Computed values

At the r2SCAN+rVV10 level, the reaction O-H* + Hf(MeCp)2Me2 → O-Hf(MeCp)2Me* + CH4 (Hf(MeCp)2Me2 = dimethylbis(methylcyclopentadienyl)hafnium) on β-Si3N4(0001) with 6.0 × 10¹⁴ cm⁻² OH and 6.0 × 10¹⁴ cm⁻² NH (supercell area of 1.50 nm²) (remark: this method missed its lab check on barriers; the slab has a lower form) shows a reaction barrier from the adsorbed state of 0.53 eV and an apparent activation energy relative to the separated reactants of -0.27 eV.